Calculated properties

r2SCAN run on Ga2In3As5 in I-4m2, No. 119 finished: computed lowest direct bandgap = 0.236 eV
DD-r²SCANH run on CaBaF2Br2 in P4mm, No. 99, in the BaSrF2Br2 lattice finished: computed lowest direct bandgap = 7.244 eV
PBEsol+SOC run on AlGa4YP6 in P3m1, No. 156 finished: computed lowest direct bandgap = 1.170 eV
LDA run on Se2S in C2, No. 5, (010) in-plane biaxial strain of +1.2% finished: computed lowest direct bandgap = 1.180 eV